Crystal, Symmetry, Method, dip position in the reflection spectrum [nm], Reflectivity at the dip [%]
Na3N, Pm-3m, r²SCAN+rVV10, 570, 16